With r²SCAN, we obtain for Sc2Ag3 in I4/mmm a volume of 19 Å³ per atom.